According to LDA, LaAuCuGa2 [P4/nmm] has a DOS near EF (about ±0.2 eV) of 0.606 states/eV per atom.

According to PBEsol, a thin (110)-oriented layer of YScAuAg (about 10 Å thick, with magnesium in place of the outermost silver) has a DOS near EF (about ±0.2 eV) of 0.998 states/eV per atom.

According to BEEF-vdW, a (001) film of TiPtAu (about 8 Å thick (on the ordered crystal's own axes)) has a DOS near EF (about ±0.2 eV) of 0.936 states/eV per atom.

According to PBEsol, Cu5Sn (100) [Cmmm] (7.6 Å slab) has a DOS near EF (about ±0.2 eV) of 0.335 states/eV per atom.

At the HSE06 level, Cu7Al3 [C2/m] shows a DOS near EF (about ±0.2 eV) of 0.209 states/eV per atom.

At the optB88-vdW level, Y2CuGa (110) [Fm-3m] (7.4 Å slab) shows a DOS near EF (about ±0.2 eV) of 0.768 states/eV per atom.

At the HSE06 level, La3Ag2Zn (110) [P4/mmm] (10.6 Å slab) shows a DOS near EF (about ±0.2 eV) of 0.828 states/eV per atom.

According to HISS, NbPt2Pd6 (001) [C2/m] (5.9 Å slab) has a DOS near EF (about ±0.2 eV) of 0.544 states/eV per atom.

According to MGGAC, the (11-20) surface of LaPdGaAl [R3m] (6.4 Å film) has a DOS near EF (about ±0.2 eV) of 0.799 states/eV per atom.

According to r2SCAN, W2RuNi (100) [I4/mmm] (7.6 Å slab) has a DOS near EF (about ±0.2 eV) of 0.777 states/eV per atom.

As measured, MnNi3 (Pm-3m) has an ordered moment of 3.15 μB (for Mn, atomically ordered alloy, approximate value). At the BEEF-vdW level, MnNi3 [I4/mmm] (remark: not the ground state) shows a DOS near EF (about ±0.2 eV) of 1.548 states/eV per atom, a Fermi velocity averaged over the Fermi surface of 1.618 10⁵ m/s, a spin polarization ratio near the Fermi energy of -8.13 % and a largest on-site spin moment of 3.030 μB.

At the HSE06 level, the (0001) surface of Ba3RuN3 [P63/m] (8.2 Å film) shows a DOS near EF (about ±0.2 eV) of 1.012 states/eV per atom.

At the HSE06 level, the (001) surface of CaNi2In2 [C2/m] (9.7 Å film) (remark: doubtful) shows a DOS near EF (about ±0.2 eV) of 0.473 states/eV per atom.

At the r2SCAN level, Ti3MoNi2 (110) [P4/mmm] (4.4 Å slab) (remark: doubtful) shows a DOS near EF (about ±0.2 eV) of 1.066 states/eV per atom.

At the HSE06+D3(BJ) level, a sheet of ZrTi3Te8 [R-3m] (2 layers) (remark: doubtful) shows a DOS near EF (about ±0.2 eV) of 0.195 states/eV per atom.

At the HSE06 level, In2Te (100) [Cmcm] (6.5 Å slab) shows a DOS near EF (about ±0.2 eV) of 0.295 states/eV per atom.